Computed values

With LC-ωPBE-D3(BJ)/SMD//B3LYP-D4, we obtain for the aqueous cleavage of the Si-Ge bond of Si(GeH3)(OH)F-GeH3 (a cluster model of SiGe) by HF2⁻ (3 further explicit waters, etchant at 1 mol/L, associative path) (remark: this method missed its lab check; the change with temperature is unreliable; the vibrations don't confirm a saddle; ωB97M-V's barriers for Ge and SiGe are far above those from measured etch rates) a log10 of the Eyring rate constant per bond (s⁻¹) at 80 °C and 1 M etchant of 2.0.
Calculations on the cleavage of the Ge–O bond by aqueous OH⁻ in the Ge(OH)₃-OGe(OH)₃ cluster model of GeO₂ (associative path, 1 extra explicit water, 1 M etchant) with LC-ωPBE-D3(BJ)/SMD//B3LYP-D4 (remark: this method missed its lab check; the change with temperature is unreliable; with so few waters the barrier may be far off) yield a log10 of the Eyring rate constant per bond (s⁻¹) at 80 °C and 1 M etchant of 7.6.